We ran DFT (r2SCAN) on Sr3Ge2B6O16 in P-1 and found that its 24 component of the elastic stiffness tensor in Voigt notation is 9.8 GPa, its 25 component of the elastic stiffness tensor in Voigt notation is 1.2 GPa, its 26 component of the elastic stiffness tensor in Voigt notation is 8.9 GPa, its 34 component of the elastic stiffness tensor in Voigt notation is 19.2 GPa, its 35 component of the elastic stiffness tensor in Voigt notation is 2.1 GPa and its 36 component of the elastic stiffness tensor in Voigt notation is -5.0 GPa. We ran DFT (r2SCAN) on Sc6Ni2In in Immm and found that its 11 component of the elastic stiffness tensor in Voigt notation is 113 GPa, its 12 component of the elastic stiffness tensor in Voigt notation is 60.1 GPa, its 13 component of the elastic stiffness tensor in Voigt notation is 68.5 GPa, its 22 component of the elastic stiffness tensor in Voigt notation is 120 GPa, its 23 component of the elastic stiffness tensor in Voigt notation is 41.1 GPa and its 33 component of the elastic stiffness tensor in Voigt notation is 121 GPa. When Dy5Au2Bi in I4/mcm is calculated with DFT (r2SCAN), the 11 component of the elastic stiffness tensor in Voigt notation is 100 GPa, the 12 component of the elastic stiffness tensor in Voigt notation is 51.0 GPa, the 13 component of the elastic stiffness tensor in Voigt notation is 53.5 GPa, the 33 component of the elastic stiffness tensor in Voigt notation is 89.4 GPa, the 44 component of the elastic stiffness tensor in Voigt notation is 39.9 GPa and the 66 component of the elastic stiffness tensor in Voigt notation is 16.7 GPa. When MnPt2 in Cmcm is calculated with DFT (r2SCAN), the 11 component of the elastic stiffness tensor in Voigt notation is 260 GPa, the 12 component of the elastic stiffness tensor in Voigt notation is 169 GPa, the 13 component of the elastic stiffness tensor in Voigt notation is 170 GPa, the 22 component of the elastic stiffness tensor in Voigt notation is 270 GPa, the 23 component of the elastic stiffness tensor in Voigt notation is 159 GPa and the 33 component of the elastic stiffness tensor in Voigt notation is 290 GPa. When ZrTi4Ir in C2/m is calculated with DFT (r2SCAN), the 46 component of the elastic stiffness tensor in Voigt notation is 7.4 GPa. We ran DFT (r2SCAN) on Ho3GaO6 in Cmc2_1 and found that its 11 component of the elastic stiffness tensor in Voigt notation is 283 GPa, its 12 component of the elastic stiffness tensor in Voigt notation is 86.6 GPa, its 13 component of the elastic stiffness tensor in Voigt notation is 98.6 GPa, its 22 component of the elastic stiffness tensor in Voigt notation is 267 GPa, its 23 component of the elastic stiffness tensor in Voigt notation is 96.6 GPa and its 33 component of the elastic stiffness tensor in Voigt notation is 330 GPa. We ran DFT (r2SCAN) on Fe3As in Pm-3m and found that its 11 component of the elastic stiffness tensor in Voigt notation is 205 GPa, its 12 component of the elastic stiffness tensor in Voigt notation is 127 GPa and its 44 component of the elastic stiffness tensor in Voigt notation is 89.7 GPa. We ran r2SCAN+rVV10 on Sr6Sn2NSe in Fm-3m and found that its 11 component of the elastic stiffness tensor in Voigt notation is 82.5 GPa, its 12 component of the elastic stiffness tensor in Voigt notation is 18.3 GPa and its 44 component of the elastic stiffness tensor in Voigt notation is 20.3 GPa.